{"formula": "tetragonal silicon(IV) oxide", "sg": "P41212, tetragonal", "case": "α-cristobalite structure, in tension along [001], other stresses relaxed", "xc": "r²SCAN", "remark": "past the peak, where the crystal may have given way; past the first instability in r2SCAN", "separation of the silicon–oxygen neighbours most extended by the load at 52.5% applied tensile strain [Å]": 1.841}